First-principles data

a learned potential (on structures that it relaxed and DFT didn't) gives Li6MgTe4 in P-4m2 (ion: H, by: interstitial, charge: 0, directions: 1) a migration barrier for interstitial H in a neutral cell along the easiest path, by a learned potential of 0.14 eV.